Simulation summary

- tetragonal hafnium oxide, (100) facet, terminated by half a plane of HfO$_{2}$ over HfO$_{2}$, from the bulk band edges: r2SCAN CBM depth below vacuum 1.40 eV; vs measured: HfO2 (phase not stated): electron affinity 2.7 eV